Simulation summary

fluorinated monoclinic ZrO2(-111) surface at a F coverage of 18.0 nm⁻², ligand transfer F* + SiCl4 → Cl* + SiFCl3, which hands Cl to a top Zr atom (originally bonded to 5 F and 3 O; already with 1 Cl in place of as many F), 1.33 nm² cell
functional: HSE06-D3(BJ)//r²SCAN+rVV10
remark: r2SCAN+rVV10 missed its lab check on barriers; a higher saddle may lie on the way; the product has a lower form; the starting surface has a lower form; the surface is metastable, as it has a lower form
overall barrier (largest rise from any state to a later one, desorption included): 1.60 eV

α-cristobalite SiO2(101) at a hydroxyl coverage of 4.9 nm⁻² (one OH per silanol Si), reaction O-SiH2I* + O → O-SiHI* + OH (hydrogen abstraction by a radical; following O-H* + SiH2I2 → O-SiH2I* + HI; the grafted Si is bonded to one O of the surface), 1.63 nm² cell
functional: r²SCAN+rVV10
remark: not checked against measurements; a spin crossing wasn't calculated; a structure isn't fully relaxed; no saddle was found
overall barrier (largest rise from any state to a later one, desorption included): 0.44 eV

fluorinated w-ZnO(10-10) (11.9 F/nm²), ligand transfer F* + HfCl4 → Cl* + HfFCl3, which hands Cl to a top Zn atom (originally bonded to 4 F and 1 O), 1.34 nm² cell
functional: ωB97M-V//r²SCAN+rVV10
remark: r2SCAN+rVV10 missed its lab check on barriers; a higher saddle may lie on the way; a more strongly bound state lies off this path; the saddle may be that of another motion; the surface is metastable, as it has a lower form
overall barrier (largest rise from any state to a later one, desorption included): 1.61 eV

nitrogen diffusion from below toward the Cu(110) surface, 1.8 N atoms/nm², from its most stable site up to 2.15 Å deep to that on the surface
functional: r²SCAN+rVV10 on rescaled rev-vdW-DF2 geometries
remark: the same calculation in rev-vdW-DF2 missed its lab check; a host atom moved far off its site
overall barrier (without zero-point energy): 0.02 eV

O out-diffusion at Sc-terminated ScSi(010), axes c < a < b, 1.7 O atoms/nm², from its most stable site 2.15 to 4.3 Å deep to that up to 2.15 Å deep
functional: rev-vdW-DF2
remark: not checked against measurements; run without spin, though it may be magnetic
overall barrier (without zero-point energy): 1.14 eV
zero-point correction to the barrier: -0.01 eV
rate prefactor (300 °C): 5.9e+12 s⁻¹

C in-diffusion at the Si/Ti-terminated C54-TiSi2(131) surface, axes a < b < c, 1.4 C atoms/nm², from its most stable site on the surface to that up to 2.15 Å deep
functional: rev-vdW-DF2
remark: not checked against measurements; the highest saddle may be that of a move along the surface; the saddle leads to a state with a displaced host atom
overall barrier (without zero-point energy): 0.57 eV

carbon diffusion from below toward the W(100) surface, 1.2 C atoms/nm², from its most stable site up to 2.15 Å deep to that on the surface
functional: rev-vdW-DF2
remark: this method missed its lab check
overall barrier (without zero-point energy): 0.65 eV
zero-point correction to the barrier: -0.04 eV
rate prefactor (300 °C): 1.1e+13 s⁻¹